Calculations on rhombohedral PtZnGe (space group #166) with r2SCAN with the coupling to phonons yield a Sommerfeld constant γ from r2SCAN of 2.91 mJ/(mol K²).